Simulation summary

## S6SeTeZr4 in P3m1, trigonal
HSE06 hybrid DFT results
remark: doubtful: it includes the strain energy of another functional's geometry
ΔEf: -1.61 eV atom⁻¹

## LaTe2Tl in R-3m, rhombohedral
r2SCAN meta-GGA results
ΔEf: -1.36 eV atom⁻¹